{"compound": "amorphous In-Zn oxide (In:Zn = 1:3)", "system": "O atom (bonded to 1 In and 4 Zn at 1.99 to 2.44 Å), defect-free, quenched sample 4", "method": "r2SCAN with semicore states", "remark": "such values missed their lab check; a learned potential made the glass", "¹⁷O quadrupolar coupling constant C_Q [MHz]": 2.69}
{"compound": "amorphous InGaZnO4", "system": "O atom (bonded to 1 In, 1 Ga and 1 Zn; 3.23 Å from the defect) at interstitial H (charge +1; as a hydroxyl; nearest metals Ga at 2.5 Å, Zn at 2.5 Å, Zn at 2.7 Å, Ga at 2.8 Å and Ga at 3.0 Å)", "method": "LAK on r2SCAN geometries", "remark": "such values missed their lab check; a learned potential made the glass; includes a lasting rearrangement of the glass", "¹⁷O quadrupolar coupling constant C_Q [MHz]": -3.06}
{"compound": "amorphous phase of In-Ga-Zn-O with 1:3:2 cation stoichiometry", "system": "O atom (bonded to 2 In and 1 Zn; to 2 In and 2 Zn without the defect; 3.47 Å from the defect) at interstitial H (charge -1; as a hydroxyl; nearest metals Ga at 2.4 Å, Zn at 2.5 Å, Zn at 2.5 Å, Zn at 2.7 Å and Ga at 2.7 Å)", "method": "LAK on r2SCAN geometries", "remark": "such values missed their lab check; a learned potential made the glass; metals trap two of the electrons, and in HSE06 such forms are almost never as stable as charge +1; includes a lasting rearrangement of the glass", "¹⁷O quadrupolar coupling constant C_Q [MHz]": 3.76}
{"compound": "amorphous In-Ga oxide (In:Ga = 3:1)", "system": "O atom (bonded to 4 In; 2.63 Å from the defect) at an O vacancy holding one H (charge -1; as H on metal; the missing O was bonded to 3 In and 1 Ga; nearest metals In at 2.0 Å, Ga at 2.1 Å, In at 2.5 Å, In at 3.3 Å and In at 3.6 Å)", "method": "LAK on r2SCAN geometries", "remark": "such values missed their lab check; a learned potential made the glass; it may ionize in a larger cell; metals trap two of the electrons, and in HSE06 such forms are almost never as stable as charge +1; includes a lasting rearrangement of the glass", "¹⁷O quadrupolar coupling constant C_Q [MHz]": -2.24}
{"compound": "amorphous phase of In-Ga-Zn-O with 5:1:3 cation stoichiometry", "system": "O atom (bonded to 2 In and 1 Ga at 1.82 to 2.18 Å), quenched, defect-free, sample ID 3", "method": "LAK on r2SCAN geometries", "remark": "such values missed their lab check; a learned potential made the glass", "¹⁷O quadrupolar coupling constant C_Q [MHz]": 5.06}
{"compound": "amorphous phase of In-Ga-Zn-O with 1:1:2 cation stoichiometry", "system": "O atom (bonded to 1 Ga and 2 Zn at 1.81 to 1.96 Å), quenched, defect-free, sample ID 2", "method": "LAK on r2SCAN geometries", "remark": "such values missed their lab check; a learned potential made the glass", "¹⁷O quadrupolar coupling constant C_Q [MHz]": 4.52}
{"compound": "non-crystalline In-Zn oxide of metal composition In:Zn = 1:2", "system": "O atom (bonded to 4 In; 2.73 Å from the defect) at an O vacancy holding two H (charge +2; as one H on metal and a hydroxyl; the missing O was bonded to 2 In and 2 Zn; nearest metals Zn at 2.0 Å, In at 2.1 Å, In at 2.6 Å, Zn at 3.0 Å and Zn at 3.0 Å)", "method": "LAK on r2SCAN geometries", "remark": "such values missed their lab check; a learned potential made the glass", "¹⁷O quadrupolar coupling constant C_Q [MHz]": 4.09}
{"compound": "amorphous phase of In-Ga-Zn-O with 1:2:1 cation stoichiometry", "system": "O atom (bonded to 2 Ga and 1 Zn; 2.82 Å from the defect) at interstitial H (charge -1; as H on metal; nearest metals Ga at 1.6 Å, Zn at 2.1 Å, Ga at 2.7 Å, Ga at 3.1 Å and Ga at 3.2 Å)", "method": "LAK on r2SCAN geometries", "remark": "such values missed their lab check; a learned potential made the glass; usually not the lowest form at this charge; includes a lasting rearrangement of the glass", "¹⁷O quadrupolar coupling constant C_Q [MHz]": 4.21}